First-principles data

Within r2SCAN on HSE06 geometries, Mg on Si's site next to Mg on Si's site in 4H-SiC (space group P63mc) (4H polytype, charge 0, spin 2, on the hexagonal site of Si and the quasi-cubic site of Si, about C1 symmetry, nucleus: Si with 4 C at 1.82 to 1.89 Å, 1.82 Å from the atom with the most spin) (remark: a state with opposed spins is lower; the ground state is unsure; the isotropic part lacks core polarization) is found to have an isotropic ²⁹Si hyperfine coupling a of 8.75 MHz and an axial ²⁹Si hyperfine coupling b (A∥ = a + 2b) of -0.50 MHz.

Au on Si's site next to interstitial vanadium (V, which isn't a vacancy) in diamond cubic Si (space group Fd-3m) (charge 0, spin 1, about C3v symmetry, nucleus: Si with 4 Si at 2.32 to 2.42 Å and 1 V at 2.51 Å, 2.51 Å from the atom with the most spin, mean of 3 alike) was studied in PBEsol on HSE06 geometries (remark: the isotropic part lacks core polarization), where its isotropic ²⁹Si hyperfine coupling a equals 10.9 MHz and its axial ²⁹Si hyperfine coupling b (A∥ = a + 2b) equals 1.06 MHz.